Simulation summary

When Sb substituting for one Co atom at a depth of 0.9 Å in Co/Si-terminated CoSi(100) (Sb relaxes off the site) is calculated with rev-vdW-DF2 (remark: this method missed its lab check on pure metals; the clean slab may be magnetic), the E<sub>sub</sub> (Sb from SbH<sub>3</sub>(g) − 3/2 H<sub>2</sub>(g), Co to FM bulk Co) is -1.26 eV.
We ran HSE06 on r2SCAN geometries on an O atom (bonded to 3 In and 1 Ga at 1.99 to 2.28 Å) in amorphous In-Ga-Zn oxide (In:Ga:Zn = 3:1:1) (defect-free, quenched sample 2) (remark: such values missed their lab check; a learned potential made the glass) and found that its ¹⁷O C_Q is 2.14 MHz.